We ran SOGGA11 on aluminum-site silicon (Si_Al) (site 8 of 15) in Co4Al13 (Pnnm) (site fraction 1/78) (remark: doubtful: it includes the strain energy of another functional's geometry) and found that its energy of substitution is 0.80 eV. We ran HSE06 on the (11-20) facet of MgZn2SSe2 (P3m1) (film 8.0 angstroms in thickness) and found that its surface energy γ is 0.38 J m⁻². When the (0 1 0) facet of TlCuTiTe3 (P21/m) (film 5.8 angstroms in thickness) is calculated with PET-OMat-S (machine-learned potential), the surface energy γ is 0.32 J m⁻². We ran LDA on Ca2Hf3O8 (C2/m) (remark: doubtful: it includes the strain energy of another functional's geometry) and found that its enthalpy of formation is -3.79 eV per atom. When vanadium-site aluminum (Al_V) in 1T-vanadium(IV) sulfide (site fraction 1/9) is calculated with r2SCAN+D3(BJ), the D(E) averaged from about 0.4 eV below to about 0.4 eV above EF is 0.451 states/eV per atom, the spin polarization near the Fermi level is 67.99 %, the total magnetic moment per cell is 7.173 Bohr magnetons and the highest spin moment of any atom is 1.127 Bohr magnetons. When a neutral Si vacancy in Ge7Si (P21/m) (64-atom cell, Ge-rich) is calculated with PET-OMat-S (machine-learned potential), the formation enthalpy is 2.42 eV. When a sheet of Sn5S8Se2 (C2/m) (2 layers) is calculated with HSE12+SOC, the IP is 6.93 eV. When the (0 0 1) facet of CoPd2Ni5 (Immm) (film 22.5 angstroms in thickness) is calculated with r2SCAN, the surface energy γ is 2.13 J m⁻². We ran HSEsol on the (1 0 0) facet of Cs2MoOF5 (I4mm) (film 12.9 angstroms in thickness) and found that its conduction band minimum below the vacuum level is 2.77 eV. When a neutral missing chromium atom (V_Cr) in CrCo2Ga (P4/mmm) (supercell size: 32 atoms) is calculated with r2SCAN, the D(E) averaged from about 0.4 eV below to about 0.4 eV above EF is 0.861 states/eV per atom. When a neutral missing tin atom (V_Sn) (10-fold site) in Sr3In8Sn3 (C2/m) (supercell size: 28 atoms) is calculated with rev-vdW-DF2, the D(E) averaged from about 0.4 eV below to about 0.4 eV above EF is 0.418 states/eV per atom. We ran HSE06 on the (100) surface of HgZn4STe4 (Imm2) (8.5 Å film) and found that its theoretical minimum direct band gap is 2.412 eV. When the (1 0 0) facet of dittmarite-type KH2MnPO5 (film 11.3 angstroms in thickness) is calculated with rSCAN (remark: not the ground state), the magnetization M is 0.50 μ_B/atom. When Si substituting for Au in Au (Fm-3m) (1 in 27) is calculated with r2SCAN, the D(E) averaged from about 0.4 eV below to about 0.4 eV above EF is 0.304 states/eV per atom. We ran vdW-DF-cx on sulfur-site bismuth (Bi_S) in 2H-niobium(IV) sulfide (site fraction 1/16) (remark: doubtful: it includes the strain energy of another functional's geometry) and found that its energy of substitution is 1.87 eV. When a 2D sheet of ordered GaSe0.5S0.5 (Imm2) (layer number N = 1) is calculated with vdW-DF2 (remark: doubtful), the reciprocal of the direction-averaged inverse hole effective mass is 2.915 m_e.